Computed values

Calculations on an O atom (bonded to 2 In and 1 Ga; 2.63 Å from the defect) at an O vacancy with one H 2.3 Å away (charge -1; as H on metal; the missing O was bonded to 3 In; the metals nearest to the vacant site are In at 1.5 Å, In at 1.9 Å, In at 2.3 Å, In at 3.1 Å and In at 3.5 Å) in amorphous In-Ga-Zn oxide (In:Ga:Zn = 10:1:1) with LAK on r2SCAN geometries (remark: such values missed their lab check; a learned potential made the glass; it may ionize in a larger cell; metals trap two of the electrons, and in HSE06 such forms are almost never as stable as charge +1) yield a C_Q(¹⁷O) of -4.31 MHz.
Calculations on the gas-phase dissociative electron attachment e⁻ + Co(MeCp)H → Co(MeCp)⁻ + H with CCSD(T)//ωB97X-D3(BJ) (remark: not checked against measurements) yield a thermodynamic energy threshold E_thr at 0 K of 2.17 eV.
Calculations on an O atom (bonded to C and Al; accepting an H bond from O; one of 3 alike) of intact adsorbed Al(OiPr)3 on hydroxylated α-Al2O3(0001) slab carrying 15.3 bridging OH groups per square nanometer of surface (coverage = 0.73/nm2) with PBEsol ΔSCF on r2SCAN+rVV10 geometries (remark: its lab check passed, but had no case like this) yield an O 1s BE (vs. E_vac of the adsorbate-free surface, one-point calibration to experiment) of 535.70 eV and an E_B(O 1s) − E_B(substrate O 1s) of 1.36 eV.
With r2SCAN+rVV10//rev-vdW-DF2, we obtain for the AlBrI–I bond-breaking step AlBrI2* → AlBrI* + I* on Al-terminated D023-ZrAl3(110) (remark: the same calculation in rev-vdW-DF2 missed its lab check; the saddle is mainly another motion than the bond's breaking) a barrier height from the adsorbed reactant to the transition state of 0.03 eV and a TS energy vs. gas-phase reactant of -2.63 eV.
Calculations on a Zn atom (neighbours O at 1.95, 1.97 and 1.98 Å; H at 1.68 Å; nearest metal Zn at 2.96 Å; 1.68 Å from the defect) at an O vacancy holding one H (charge 0; as H on metal; the missing O was bonded to 4 Zn; nearest metals Zn at 2.0 Å, Zn at 2.0 Å, Zn at 2.1 Å, Zn at 2.3 Å and Zn at 3.5 Å) in a-GaZnO (Ga:Zn = 1:5) with r²SCAN (remark: a learned potential made the glass; it may ionize in a larger cell; this form is never the stable one in HSE06) yield an atomic s spin population ρ_s in the PAW sphere of 0.006 electrons, a p component of the local spin magnetization in the PAW sphere of 0.008 electrons and a net spin of d character in the atom's projector augmented-wave sphere of 0.003 electrons.
With LAK on r2SCAN geometries, we obtain for an O atom (bonded to 3 In; 2.73 Å from the defect) at two interstitial H from a split H2 (charge 0; as one H on metal and a hydroxyl; the metals nearest to either H are In at 1.8 Å, Zn at 2.3 Å, In at 2.6 Å, In at 2.8 Å and In at 3.2 Å) in a-InZnO (In:Zn = 5:1) (remark: such values missed their lab check; a learned potential made the glass) a C_Q(¹⁷O) of 3.00 MHz.
With r2SCAN+rVV10, we obtain for an isolated slab with 6 metal-atom layers built from bulk Fm-3m HfO2 in the (100) orientation (H2O uptake: 2 per 25 Å² per face) (remark: not checked against measurements; the film left that phase as it relaxed, and what it became depends on the search; sensitive to the arrangement of H; the k-mesh can miss a band edge) a higher of the two faces' vacuum levels minus the valence band edge energy of 6.61 eV and an ionisation energy on the lower-vacuum-level side of 5.38 eV.
With HSE06, we obtain for an H-containing As vacancy near the interface of Al2O3 on an As-terminated In0.5Ga0.5As(001) surface (1.1 Å deep in In0.5Ga0.5As, interface 1, top As-terminated In0.5Ga0.5As(001)/Al2O3 interface) (remark: one site in one model; not checked against measurements) an E_bind(H) referenced to H interstitial 9.1 Å deep in In0.5Ga0.5As, E_F at valence-band maximum of In0.5Ga0.5As, positive for binding of 1.11 eV, a dissociation energy to interstitial H 9.1 Å inside the In0.5Ga0.5As, Fermi level at the middle of the In0.5Ga0.5As band gap of 1.45 eV and a binding energy (positive if bound) relative to interstitial H 9.1 Å into the In0.5Ga0.5As, Fermi level at the CBM of In0.5Ga0.5As of 1.45 eV.
With PBEsol ΔSCF on r2SCAN+rVV10 geometries, we obtain for a surface Zr atom (bonded to 6 O and H; 0.9 Å below the adsorbate-free surface's top heavy atom) beside intact adsorbed SiH3(NiPr2) on clean m-ZrO2(-111) (coverage = 0.75/nm2) (remark: its lab check passed, but had no case like this; its calibration, in a metal, may not carry over; less sure for a transition metal in a compound) a Zr 3d5/2 BE (vs. E_vac of the adsorbate-free surface, one-point calibration to experiment) of 186.02 eV.
With r2SCAN on HSE06 geometries, we obtain for a pair made of interstitial oxygen and lanthanum-site yttrium in hexagonal lanthanum oxide (space group P-3m1, No. 164) (charge -1, spin 1/2, about Cs symmetry, nucleus: La with 8 O at 2.37 to 3.21 Å, 2.39 Å from the atom with the most spin, mean of 2 alike) (remark: this charge is never the stable one) a local spin population from Voronoi analysis of -0.009 electrons.
With rev-vdW-DF2//r2SCAN+rVV10, we obtain for the etch step (*N)2(*NH)Si(NH2) + HF(g) + HF(g) → (*N)2(*NH)SiF + HF(g) + NH3(g) (HF replacing NH2, with a second HF as the proton's relay) on a-Si3N4 with 4.3 NH2/nm² and 4.3 NH/nm² (Si site with initial Si-N bond lengths of 1.71, 1.71, 1.81 and 1.85 Å, cleavage of the 1.71 Å bond, 1.16 nm² surface cell) (remark: not checked against measurements; its edge-sharing tetrahedra may be unusually reactive; one patch of a glass that a learned potential made; one site of one small amorphous model; the surface is metastable, as it has a lower form) an energy of reaction for infinitely separated reactants and products of -0.92 eV.
Calculations on Co on Ni's site near Ni on Si's site in NiSi2 (nickel disilicide) (space group Fm-3m, No. 225) with LAK + defect scattering theory (remark: not checked against measurements; the real crystal may never be dilute in its defects; probably only metastable against splitting into two defects) yield a dilute-limit defect resistivity per at.% of 20.9 μΩ cm per at.%.
With r²SCAN, we obtain for a pair made of silicon-site tin and oxygen-site fluorine in α-quartz silica (space group P3221, No. 154) (charge 0, C1 symmetry, local vibrational mode: the only one, mainly a stretch of Si-F, in a phonon gap) (remark: its lab check passed, but had no case like this) a harm. freq. of 931 cm^-1 and a harmonic frequency with one ²⁸Si atom 1.58 Å from the defect's F replaced by ³⁰Si of 918 cm^-1.
Calculations on one Xe atom in a-GeSe2 (saddle point at a single cell's diffusion bottleneck, whose center is 2.04 Å from the closest atom of the guest-free glass, closest contact d(Xe–Se) = 3.29 Å) with r2SCAN+rVV10 (remark: a learned potential made the glass; the top is approximate, as no saddle converged) yield a harmonic vibrational frequency of the guest's highest mode with the glass atoms frozen of 110 cm^-1 and a 2nd highest harmonic eigenfrequency of the guest with the glass immobilised of 70 cm^-1.
Calculations on the reaction O-H* + Sn(OMe)4 → O-Sn(OMe)3* + MeOH (first ligand exchange) on hydroxylated β-Ga2O3(010) with a terminal-OH coverage of 5.8 per nm² and a bridging-OH coverage of 5.8 per nm² (slab model with a 1.37 nm² lateral cell) with RPBE//r2SCAN+rVV10 (remark: r2SCAN+rVV10 missed its lab check on barriers; a higher saddle may lie on the way; other bonds change too) yield an activation barrier from the adsorbed state of 0.39 eV.
Calculations on a pair made of a missing oxygen atom and silicon-site boron in zircon-type hafnium silicate (charge 0, spin 1/2, about Cs symmetry, nucleus: Hf with 7 O at 2.10 to 2.29 Å, 3.61 Å from the atom with the most spin) with PBEsol on HSE06 geometries (remark: hardly checked against measurements for such a metal; the orbital term is left out, and may be large; the isotropic part lacks core polarization) yield a ¹⁷⁷Hf Fermi contact hyperfine interaction of 75.3 MHz and a ¹⁷⁷Hf dipolar HFC A_dip (A∥ = A_iso + 2A_dip) of 9.87 MHz.